Calculations on NO adsorbed on Ru(0001) precovered with 1.3 dmbd per nm² (1.59 nm² cell, dmbd: 2,3-dimethylbutadiene) with rev-vdW-DF2 (remark: this method missed its lab check on clean surfaces) yield an E<sub>ad</sub> (negative = bound) of -3.00 eV.